Simulation summary

According to r²SCAN, Cu2MgGeTe4 (space group I-42m, no. 121) has a computed Kane energy at the minimum direct band gap of 4.86 eV.